Simulation summary

According to WC, Ba substituting for K (10-fold site) in K3PdH5 [P4/mbm] (1 in 12) has a theoretical maximum bandgap in the neighbourhood of the Fermi energy of 2.587 eV and a theoretical energy gap between occupied and unoccupied states of 0.000 eV.